According to r2SCAN, Mn3Co3Pt2 (space group P4mm) (under biaxial strain of -2% in the (001) plane) (remark: not the ground state; doubtful) has an energy relative to the unstrained cell of 3.354 meV/atom.

At the PET-OMAD-S+D3(BJ) (machine-learned potential) level, 2H-gallium antimonide (under biaxial strain of -1% in the (0001) plane) shows an energy relative to the unstrained cell of 1.988 meV/atom and a mean in-plane stress, positive in tension of -1.188 GPa.

According to r2SCAN, GaP (gallium phosphide) (space group R-3m) (under biaxial strain of -1% in the (11-20) plane) has an energy relative to the unstrained cell of 2.477 meV/atom and a mean in-plane stress, positive in tension of -1.982 GPa.

According to MACE-MPA-0+D3(BJ) (machine-learned potential), Mo2SSe2Te (space group P3m1) (+2.25% shear deformation between [11-20] and [0001]) has an energy relative to the unstrained cell of 0.196 meV/atom and a shear stress of 0.137 GPa.